Computed values

| formula | space group | method | cell length a [Å] | crystal density [g cm⁻³] | mean nearest-neighbour distance [Å] |
|---|---|---|---|---|---|
| BaCaLuAsO6 | F-43m | DFT-PBE | 8.073 | 6.606 | 2.098 |